Calculated properties

Compound, Symmetry, System, Functional, Remark, Result
InGaZnO₄, P2/m, "nearest-neighbor Zn_Ga–N_O pair, with an ordered cation distribution, O site with local environment 2 Ga + 2 Zn, mean neighbour distance 1.99 Å, net spin moment 2 μB when the charge is 0 and 1 μB when it is -1, in a metastable geometry when it is -1", HISS, "one charge is never the lowest (negative U); the pair isn't bound at some charges; such barriers missed their lab check, and real ones can be far lower", "classical electron-capture energy barrier from the crossing of the configuration-coordinate curves, initial charge 0 0.28 eV; Marcus electron-capture barrier, q = 0 0.39 eV; hole capture barrier E_b (classical, CCD, initial charge state q = -1) 0.25 eV; Marcus barrier for hole capture in charge state -1 0.13 eV"
β-Si₃N₄(0001) with surface densities of 6.0 nm⁻² for NH₂ and 6.0 nm⁻² for NH, -, "band of the twist of CH2 bonded to two C (mixed with the twist of CH2 bonded to C and Si; one mode per cell) at the reacting site after the step N-H* + Si(nPr)(OMe)3 → N-Si(nPr)(OMe)2* + MeOH, slab model with a cell area of 1.5 nm²", PBEsol, not checked against measurements; the product may have lower forms, "infrared intensity I_⊥ (per cell, field perpendicular to the surface plane) 0.3 km/mol"
C on O's site with added H near the interface of amorphous HfO2 on amorphous In3GaZn2O8, -, 6.4 Å into the amorphous In3GaZn2O8 from interface 2, TASK, one site in one model; one charge is only metastable; the glass itself may hold the carrier; the passivant doesn't stay bonded at the defect; includes a wider rearrangement of the stack; the same calculation in HSE06 missed its lab check, "ε(+7/+6) − E_VBM, a-In₃GaZn₂O₈ 2.97 eV"
reaction HI* → H* + I* on Mo(110) precovered with 1.7 PhEt per nm², -, "1.75 nm² cell, PhEt: ethylbenzene", r²SCAN+rVV10//rev-vdW-DF2, the same calculation in rev-vdW-DF2 missed its lab check on clean surfaces' barriers; the search may have missed a lower arrangement of the layer; the saddle is mainly another motion than the bond's breaking, E_a from the adsorbed reactant 0.03 eV; reverse activation energy relative to the separately adsorbed products 2.79 eV
NiSi, Pnma, "solute Rh atoms, chemical potentials bounded by the elemental phases or spontaneous vacancy formation, competing compounds not considered", PBEsol on r²SCAN geometries, the same calculation in r2SCAN missed its lab check, "activation energy for Ni-vacancy-mediated diffusion at equilibrium under Ni-rich conditions, referenced to the most stable site 4.52 eV; Q (V_Ni mechanism, equilibrium, Si-rich, from the most stable site) 3.34 eV"
gaseous SeS, -, name: selenium monosulfide, G0W0@ωB97X-D3(BJ)//ωB97X-D3(BJ), not checked against measurements, "ionisation energy of occupied level 1, counted from the highest, degenerate levels grouped 9.3 eV; ionisation energy of occupied level 2, counted from the highest, degenerate levels grouped 11.0 eV; ionisation energy of occupied level 3, counted from the highest, degenerate levels grouped 12.5 eV; ionisation energy of occupied level 4, counted from the highest, degenerate levels grouped 12.6 eV; ionisation energy of occupied level 5, counted from the highest, degenerate levels grouped 13.3 eV; ionisation energy of occupied level 6, counted from the highest, degenerate levels grouped 18.4 eV"
first transition state for oxidising the Si-Si bond of the cluster SiF₃-SiH(SiH₃)₂ (modelling silicon) with H₂O₂ in water, -, "3 further explicit waters, etchant at 1 mol/L, multistep oxidation; at this point: Si-O forms and H transfer", B3LYP-D4/C-PCM, -, interatomic distance r(Si-Si) for the bond to the departing group 2.340 angstrom; imaginary frequency (absolute value) 387 cm-1; forming Si–O bond distance 1.968 angstrom; angle between the forming bond and the leaving-group bond 89 degrees
interstitial B near the interface of amorphous HfO2 on amorphous InGaZn4O7, -, "1.3 Å into the amorphous InGaZn4O7 from interface 2, bonded to 4 O at charge +3", HSE06, one site in one model, "total spin magnetisation in charge state +3 0.00 Bohr magnetons; d(B–O), shortest bond of the B atom, q = +3 1.415 angstrom; q_IAO(B), charge state +3 0.50 e"
cubic Y₂O₃, Ia-3, "point defect Cl_O, overall spin moment 0 μB when the defect charge is +1, 1 μB when it is 0", DD-r²SCAN, "from an extrapolated curve; such barriers missed their lab check, and real ones can be far lower", "classical electron-capture energy barrier from the crossing of the configuration-coordinate curves, initial charge +1 0.00 eV; Marcus electron-capture barrier, q = +1 0.00 eV"
H at an interstitial site near the interface between the WS₂ monolayer and its amorphous HfO₂ overlayer, -, "site 0.4 Å deep in the WS₂ monolayer from interface 1, bound to 1 O (charge +1) or to 1 Hf (charge -1)", r²SCAN+rVV10, one site in one model; its depth differs with its charge; the same calculation in HSE06 missed its lab check, "Hubbard U of the defect level, U_eff, with q = 0 as the middle charge state -3.34 eV"
the gas-phase dissociative electron attachment e⁻ + InCl2(hfac) → InCl(hfac) + Cl⁻, -, hfac: hexafluoroacetylacetonato, ωB97M-V//ωB97X-D3(BJ), not checked against measurements, thermodynamic threshold energy at 0 K 0.30 eV
HfZrO₄, Pc, "nearest-neighbor Hᵢ–Al_Zr pair, polar orthorhombic phase, Hf and Zr in alternate (001) planes, charge +1, spin 1/2, about C1 symmetry, nucleus: Hf with 7 O at 2.05 to 2.27 Å, 2.11 Å from the atom with the most spin", r²SCAN on HSE06 geometries, "a lower, rearranged state exists; the isotropic part lacks core polarization", A_iso(¹⁷⁷Hf) -13.4 MHz; ¹⁷⁷Hf anisotropic hyperfine parameter b (A∥ = a + 2b) -0.31 MHz
vacuum-separated ZrO₂ (100) slab containing 6 cation planes and constructed from the non-centrosymmetric orthorhombic structure (space group Pca2_1), -, "polar axis ∥ c, double-sided H₂O adsorption at 1 per 26 Å² per face", HSE06 on r²SCAN+rVV10 geometries, the same calculation in r2SCAN+rVV10 missed its lab check; the bare film is only metastable, "energy of adsorption on the initially bare film, per H₂O (negative when energetically favoured) -1.621 eV"
w-AlN, -, "nearest-neighbor Vac_Al–Hf_Al pair, charge -1, spin 1/2, about C1 symmetry, nucleus: N with 4 Al at 1.88 to 1.90 Å, 2.89 Å from the atom with the most spin", r²SCAN on HSE06 geometries, in a test radical the isotropic part was over 25% off the all-electron value, ¹⁴N isotropic hyperfine coupling constant 4.76 MHz; ¹⁴N anisotropic hyperfine constant b (A∥ = a + 2b) 2.07 MHz
an O vacancy with added 2 F near the interface of amorphous Al2O3 on amorphous InGaZnO4, -, 1.6 Å into the amorphous InGaZnO4 from interface 2, HSE06, one site in one model; includes a wider rearrangement of the stack; a lower structure may be missing; its depth differs with its charge; not checked against measurements, "E_b (positive = bound) vs. 2 isolated interstitial F atoms 6.3 Å into a-InGaZnO₄, E_F at the VBM of a-InGaZnO₄ 1.33 eV; binding energy relative to 2 separated F interstitials 6.3 Å deep in amorphous InGaZnO₄ (positive for binding), with the Fermi level at the a-InGaZnO₄ midgap 1.33 eV"
a bilayer of MoSiGeN4 (N-Si-N-Mo-N-Ge-N from the bottom) on MoSi2N4 in AbBcBbA CbBaBbC stacking, -, "sites lettered from the bottom, anions in capitals, strained to a common lattice", HSE06-D3(BJ) on r²SCAN+rVV10 geometries, "not checked against measurements; sensitive to the layer spacing, which this method didn't relax", E − E(AbBcBbA BaAcAaB) 64.08 meV per unit cell
cyclic adsorbate CH(CH₃)CH₂CH₂CH₂CH₂ on the Si termination of HfSi(210) (lattice constants a > c > b), -, -, optB88-vdW//rev-vdW-DF2, the same calculation in rev-vdW-DF2 missed its lab check, binding energy to the surface (negative if bound) -0.76 eV; E_form using CH₄ gas and H₂ gas as references 3.26 eV
fluorinated m-HfO₂(-111) slab with 18.3 F atoms per nm² of surface, -, "surface Hf atom (bonded to 3 O, 4 F and H; 2.2 Å below the adsorbate-free surface's top heavy atom) beside intact adsorbed SiHMe3, 0.76 nm⁻² coverage", PBEsol ΔSCF on r²SCAN+rVV10 geometries, "its lab check passed, but had no case like this; the surface is metastable, as it has a lower form; its calibration, in a metal, may not carry over; a bond of the surface opens; less sure for a transition metal in a compound", "Hf 4f7/2 core-level binding energy (CLBE, from the surface's pre-adsorption vacuum level, aligned to one measured peak) 24.07 eV"
clean Si(001)-2×1, -, "band of the wag of GeH2 bonded to Ge (mixed with the wag of H bonded to Ge and Si; the higher in wavenumber of 2 such; one mode per cell) at the reacting site after the step Ge2H6(g) → Ge2H5* + H* (at the two atoms of one dimer (bare Si and bare Ge)), 2.4 nm² cell", PBEsol, "not checked against measurements; the product may have lower forms; rough, from few k-points", in-plane IR intensity per cell (x + y) 200 km/mol
reaction NiCp(NO)* → Ni(cyclo[CCHCHCHCH])(NO)* + H* on Ni-terminated δ-Ni2Si(100) (axes b < a < c) precovered with 4.8 I per nm², -, periodic surface cell of 1.05 square nanometres, r²SCAN+rVV10//rev-vdW-DF2, the same calculation in rev-vdW-DF2 missed its lab check on clean surfaces' barriers; it binds differently on the clean surface, "ΔΔE_TS (covered − clean, each vs. gas phase) 1.83 eV"
cleavage of the Si–O bond by aqueous OH⁻ in the Si(OSiH₃)F₂-OSiH₃ cluster model of SiO₂, -, "4 additional explicit water molecules, 1 M etchant, associative mechanism", PBE0-D3(BJ)/SMD//B3LYP-D4, this method missed its lab check, "overall free-energy barrier ΔG‡ (25 °C, largest climb from the reactants or any earlier minimum) 59.2 kJ mol⁻¹; common logarithm of the transition-state theory (TST) rate per bond per second in 1 molar etchant at 25 °C 2.4"
amorphous SiO₂ slab bearing 4.1 OH per square nanometer of surface, -, "band of the bend of CH bonded to two C and Ru (mixed with the C-C stretch of CH bonded to two C and Ru; the 2nd highest in wavenumber of 3 such; 3 modes per cell) at the reacting site before the step O-H* + O-Ru(EtCp)* → (O)2Ru* + EtCpH (earlier: Ru(EtCp)(dmpd) binds at O-H and loses dmpd as Hdmpd; dmpd = 2,4-dimethylpentadienyl), slab model with a cell area of 1.5 nm²", PBEsol, "not checked against measurements; one small patch, and a learned potential made the glass", "infrared intensity I_⊥ (per cell, field perpendicular to the surface plane) 11 km/mol"
"Sr,Nb-codoped polar orthorhombic ZrO₂ (Pca2₁) with 6.25% Sr and 12.5% Nb on the cation sites", -, "zero stress, one Zr₂₆Nb₄Sr₂O₆₄ SQS supercell, coherent switching, oxygen moving across the cation planes, Pbcm pathway", r²SCAN+rVV10, -, average anion displacement relative to the cations 0.779 angstrom; Z* of an anion averaged over its travel -2.00 e
the gas-phase ligand exchange VOCl3 + SiH2Cl2 → VH(O)Cl2 + SiHCl3, -, -, transition-state theory with Eckart tunneling on PBE0-D3(BJ)//ωB97X-D3(BJ), not checked against measurements, log10 of the bimolecular rate constant in cm³/(molecule·s) at 100 °C (high-pressure limit) -27.7; log10 of the bimolecular rate constant in cm³/(molecule·s) at 200 °C (high-pressure limit) -25.0; log10 of the bimolecular rate constant in cm³/(molecule·s) at 300 °C (high-pressure limit) -23.3; log10 of the bimolecular rate constant in cm³/(molecule·s) at 400 °C (high-pressure limit) -22.1